Simulation summary

Zn2SnSiO6 (R3, rhombohedral) / rigid-ion Morse (force field) / bulk modulus 218 GPa
Ni4Ti3Al (Im-3m, cubic) / MACE-MPA-0 (machine-learned potential) / bulk modulus 142 GPa
fcc Fe (Fm-3m) / DFT-PBE (remark: not the ground state) / bulk modulus 212 GPa; vs experiment: bulk modulus 127 GPa (fcc, zero-pressure term of linear pressure fit, synchrotron X-ray diffraction)
TaNbW2S8 (Pmm2, orthorhombic) / GFN1-xTB (tight binding) / bulk modulus 59 GPa
ordered Cs0.5Li1.5S (P-3m1, trigonal) / MS2 / bulk modulus 8 GPa
galena (PbS) (Fm-3m, cubic) / DFT-PBE / bulk modulus 53 GPa; vs experiment: bulk modulus 59.33 GPa (rock salt, single crystal, from stiffness constants)
Cd2BeS2Se (Imm2, orthorhombic) / DFT-PBEsol / bulk modulus 66 GPa
PdNi3Ge4 (Pm, monoclinic) / PET-OMat-S (machine-learned potential) / bulk modulus 129 GPa
ordered PbGe0.5Si2.5 (Cm, monoclinic) / PET-OMat-S (machine-learned potential) / bulk modulus 58 GPa
CuGaAl (Pmmm, orthorhombic) / PET-OMAD-S (machine-learned potential) / bulk modulus 88 GPa
B1 LaAs / DFT-PBE / bulk modulus 66 GPa; vs experiment: bulk modulus 92 GPa
Na (Im-3m, cubic) / PBEsol+D3(BJ) / bulk modulus 10 GPa; vs experiment: bulk modulus 6.2 GPa (298 K)
ordered CdS0.5Se0.5 (R-3m, rhombohedral) / DFT (LDA) / bulk modulus 81 GPa
MnRh2Lu (Fm-3m, cubic) / DFT-PBEsol / bulk modulus 159 GPa
Si9Ge3N16 (P1) / DFT-PBE / bulk modulus 205 GPa
PbZrO2I2 (P4mm) / SevenNet-0+D3(BJ) (machine-learned potential) / bulk modulus 42 GPa
Li3Zn (Fm-3m), on the lattice of Li3Au / PET-OMat-S (machine-learned potential) / bulk modulus 27 GPa
K2NiF4-type Sr2HfO4, 4 GPa / DFT-PBE / bulk modulus 141 GPa
Na2HCl (R-3m) / DFT-PBEsol / bulk modulus 23 GPa
Pb3Zn2S4Se (R3m, rhombohedral) / MACE-MPA-0 (machine-learned potential) / bulk modulus 42 GPa
ilmenite-type MgSnO3 (R-3) / PET-OMat-S (machine-learned potential) / bulk modulus 139 GPa
ordered MgTe0.25Se0.75 (P-43m, cubic) / PET-OMat-S (machine-learned potential) / bulk modulus 42 GPa
ordered Sn1.5Ge1.5N4 (P-6, hexagonal) / SevenNet-l3i5 (machine-learned potential) / bulk modulus 114 GPa
ordered Sc0.5Al0.5N (P-4m2, tetragonal) / PET-MAD-S 1.6 (machine-learned potential) / bulk modulus 167 GPa